Q: What does r2SCAN+rVV10 give for Cu on Bi's site in rhombohedral Bi2Se3 (space group R-3m)?
A: The Bader charge of the Cu atom (defect charge -2) is 0.41 e.

Q: What does r2SCAN meta-GGA give for the Cu interstitial (Cu_i) in InAl3As4 (space group P-43m) (ordered phase of the alloy)?
A: The Bader charge of the Cu atom (defect charge +1) is 0.20 e, the Bader charge of the Cu atom (defect charge 0) is -0.35 e and the Bader charge of the Cu atom (defect charge -1) is -0.67 e.